AlN, $\mathrm{Sb_{N}}$ defect, charge +2, spin 1, about Cs symmetry, nucleus: N with 4 Al at 1.85 to 1.92 Å, 3.15 Å from the atom with the most spin, mean of 2 alike / PBEsol on HSE06 geometries / ¹⁴N isotropic hyperfine coupling constant: 4.87 MHz / ¹⁴N dipolar HFCC A$_{dip}$ (A∥ = A$_{iso}$ + 2A_dip): 2.58 MHz / ¹⁴N NQCC: -0.35 MHz / ∫(ρ↑ − ρ↓) dV over the atom's Voronoi cell: 0.100 electrons
GaN, $\mathrm{Au_{Ga}}$ defect, charge +1, spin 3/2, about C3v symmetry, nucleus: N with 4 Ga at 1.94 to 1.95 Å, 4.92 Å from the atom with the most spin, mean of 3 alike / PBEsol on HSE06 geometries / ¹⁴N isotropic hyperfine coupling constant: 0.82 MHz / ¹⁴N dipolar HFCC A$_{dip}$ (A∥ = A$_{iso}$ + 2A_dip): 0.52 MHz / ¹⁴N NQCC: 0.16 MHz / ∫(ρ↑ − ρ↓) dV over the atom's Voronoi cell: 0.030 electrons
bixbyite In2O3 (space group Ia-3), Mg on In's site next to N on O's site, charge +2, spin 1, on the In site with 6 O at a mean 2.19 Å, about C1 symmetry, nucleus: N with 1 O at 1.26 Å, 1 Mg at 2.33 Å and 2 In at 2.51 to 2.55 Å, part of the defect and with the most spin / r2SCAN on HSE06 geometries (remark: in a test radical the isotropic part was over 25% off the all-electron value) / ¹⁴N isotropic hyperfine coupling constant: 36.0 MHz / ¹⁴N dipolar HFCC A$_{dip}$ (A∥ = A$_{iso}$ + 2A_dip): -17.4 MHz
h-BN, $\mathrm{Be_{B}}$–$\mathrm{Al_{B}}$ complex, at the measured lattice, charge 0, spin 1/2, about C1 symmetry, nucleus: N with 1 B at 1.41 Å, 1 Be at 1.59 Å and 1 Al at 1.79 Å, with the most spin / r2SCAN on HSE06 geometries (remark: in a test radical the isotropic part was over 25% off the all-electron value) / ¹⁴N isotropic hyperfine coupling constant: 38.1 MHz / ¹⁴N dipolar HFCC A$_{dip}$ (A∥ = A$_{iso}$ + 2A_dip): 33.1 MHz
β-Si$_{3}$N$_{4}$, $\mathrm{Mg_{Si}}$–$\mathrm{B_{Si}}$ complex, charge -2, spin 1/2, about Cs symmetry, nucleus: N with 1 B at 1.60 Å and 2 Si at 1.72 to 1.73 Å, 2.52 Å from the atom with the most spin, mean of 2 alike / DFT-HSE06 / ¹⁴N isotropic hyperfine coupling constant: 7.49 MHz / ¹⁴N dipolar HFCC A$_{dip}$ (A∥ = A$_{iso}$ + 2A_dip): 2.14 MHz / ¹⁴N NQCC: -2.55 MHz / asymmetry parameter η: 0.34 / ∫(ρ↑ − ρ↓) dV over the atom's Voronoi cell: 0.036 electrons / PAW-sphere s spin population of the atom: 0.003 electrons